Ti4GaSn (space group No. 187) was studied in PBEsol, where its reflectivity at 589 nm equals 57.20 %, its index of refraction at 589 nm equals 3.396, its 589 nm extinction coefficient equals 3.523, its index of refraction at 193 nm equals 1.781 and its 193 nm extinction coefficient equals 2.470.
VNi2Si (space group P21/m) (at 10 GPa) was studied in r2SCAN, where its reflectivity at 589 nm equals 57.31 %, its index of refraction at 589 nm equals 3.615, its 589 nm extinction coefficient equals 3.546, its index of refraction at 193 nm equals 1.817 and its 193 nm extinction coefficient equals 1.993.
Within rev-vdW-DF2, GeTe (germanium telluride) (space group No. 51) is found to have a reflectivity at 589 nm of 31.49 %, an index of refraction at 589 nm of 3.401, a 589 nm extinction coefficient of 0.698, an index of refraction at 193 nm of 1.220 and a 193 nm extinction coefficient of 1.871. In experiments on GeTe (R3m), the refractive index is 6 (polycrystal, 298 K, zero-frequency limit, electronic part only).
CaMgCu2Sb2 (space group No. 164) was studied in WC, where its reflectivity at 589 nm equals 52.72 %, its index of refraction at 589 nm equals 4.893, its 589 nm extinction coefficient equals 2.582, its index of refraction at 193 nm equals 0.982 and its 193 nm extinction coefficient equals 2.313.